Simulation summary

Formula & Symmetry & Case & Functional & Remark & Result \\
\hline
monoclinic hafnia & - & (H_{i}–Y_{Hf}) defect complex, net spin 0 μB at charge 0 and 1 μB at charge -1 & r²SCAN & one charge is never the lowest (negative U); one charge would lose its carrier to a band & ΔQ (0/-1) 2.05 amu^½ Å; largest atomic displacement between the 0 and -1 charge states 0.17 Å \\
reaction NiCp2* → Ni(Cp)* + (Cp)* on Ni/Si-terminated NiSi(111) precovered with 1.3 (Cp) per nm² & - & 1.54 nm² cell & rev-vdW-DF2 & the saddle is mainly another motion than the bond's breaking & nickel-carbon distance in the activated complex (bond being broken) 1.97 Å; magnitude of the TS imaginary frequency with the slab atoms held fixed 124 1/cm; net Bader charge of the adsorbate at the transition state -0.60 e; ZPE correction to E_a,fwd -0.11 eV \\
bare Mo(110) & - & C atom (bonded to 3 H and N; one of 4 alike) of intact adsorbed Mo(NtBu)2(NMe2)2, coverage 0.65 per nm² & PBEsol ΔSCF on r2SCAN+rVV10 geometries & not checked against measurements; at best metastable, as a reacted form is lower & core-level C 1s binding-energy shift (relative to C bonded to 3 H and N in gaseous Mo(NtBu)2(NMe2)2, after adding the adsorbate-free surface's work function) -0.63 eV \\
(0001)-oriented crystalline SiO2 (α-quartz) with 9.7 geminal surface hydroxyls per nm² & - & B atom (bonded to 3 H, and to O of the surface) of intact adsorbed BH3, coverage 0.70 per nm² & r2SCAN on r2SCAN+rVV10 geometries & - & net Bader charge of the boron atom in the ground state 1.88 e; Q_Bader of B (final state, incl. core-hole charge) 0.23 e; extra electrons in the adsorbate's Bader volumes with the core hole relative to the ground state (overestimate of charge transfer) 0.35 \\
HfSiO4 & I41/amd & Al on Si's site next to F on O's site, charge -1, spin 1/2, about Cs symmetry, nucleus: O with 1 Si at 1.63 Å and 2 Hf at 2.11 to 2.25 Å, 4.35 Å from the atom with the most spin, mean of 2 alike & DD-PBE0 on HSE06 geometries & this charge is never the stable one & isotropic ¹⁷O HFCC -2.28 MHz; A_dip(¹⁷O) (A∥ = A_iso + 2A_dip) -0.16 MHz; N↑ − N↓ in the atom's Voronoi cell 0.001 electrons \\
β-gallium(III) oxide & C2/m & Rh_{Ga} center, charge +2, spin 1, on the Ga site with 6 O at a mean 2.00 Å, about Cs symmetry, nucleus: Ga with 4 O at 1.81 to 1.91 Å, 3.41 Å from the atom with the most spin, mean of 2 alike & HSE & the isotropic part lacks core polarization & isotropic hyperfine parameter a(⁶⁹Ga) -14.8 MHz; Ga-69 dipolar hyperfine constant A_dip (A∥ = A_iso + 2A_dip) 0.82 MHz \\
β-phase Si3N4 (0001) surface with areal densities of 6.0 NH2/nm² and 6.0 NH/nm² & - & gain peak (mostly the N-H stretch of hydrogen-bonded NH2 bonded to Hf and Si) in the infrared difference spectrum (after less before, reacting groups only, field normal to the surface, 20 cm-1 line width) of the step N-HfCl(NH2)2* + NH3 → N-Hf(NH2)3* + HCl (earlier: HfCl4 binds at N-H and loses Cl as HCl, then NH3 replaces the grafted group's Cl with NH2, releasing HCl (twice)), 1.5 nm² cell & r2SCAN+rVV10 & such values missed their lab check in r2SCAN+rVV10; the product may have lower forms & harmonic frequency 3370 1/cm \\
hexagonal boron nitride & - & (V_{N}–Be_{B}) defect complex, at the measured lattice, charge +1, spin 1/2, about Cs symmetry, nucleus: N with 3 B at 1.38 to 1.48 Å, 1.38 Å from the atom with the most spin, mean of 2 alike, the lower in isotropic coupling's size of 2 such & HSE & this charge is never the stable one & ¹⁴N Fermi contact hyperfine constant 4.53 MHz; nitrogen-14 anisotropic hyperfine parameter (A∥ − a)/2 1.65 MHz; ¹⁴N nuclear quadrupole coupling constant 0.69 MHz; asymmetry parameter η 0.39; N↑ − N↓ in the atom's Voronoi cell 0.015 electrons; N_s↑ − N_s↓ in the atom's PAW sphere 0.002 electrons \\
rhodium silicide (RhSi) & P213 & B20 structure, in shear on (001) along [110], other stresses relaxed & GGA-PBEsol & not checked against measurements & engineering shear strain γ at the ideal shear strength 21 % \\
fully OH-capped 4H-SiC(0001) surface, one OH per topmost Si & - & ordered monolayer of the aminosilane C16H37NSi (O-H* + R-SiMe2(NMe2) → O-SiMe2R* + HNMe2, R = dodecyl), 2.04 molecules per nm², 1 per cell & BEEF-vdW on rev-vdW-DF2 geometries & not checked against measurements; on the hexagonally stacked one of this polytype's two terraces & reaction energy per molecule relative to the uncoated surface and gas-phase molecules (negative = favorable) -0.89 eV \\
single Cu adatom on Al(111) with Ti in a quarter of its top layer & - & - & RPBE & not checked against measurements; the adatom is metastable, as it's lower once it enters or rearranges the surface; the added element's arrangement is assumed & hopping barrier along the easiest diffusion direction 0.171 eV \\
homogeneous gas reaction AlH(CH3)2 + CF3 → AlH(CH2)(CH3) + CHF3 (abstraction route) & - & - & PW6B95-D3(BJ)//ωB97X-D3(BJ) & the same calculation in ωB97M-V missed its lab check on activation energies & enthalpy barrier at 298 K with respect to the free reactants on the doublet potential energy surface 25.9 kJ/mol \\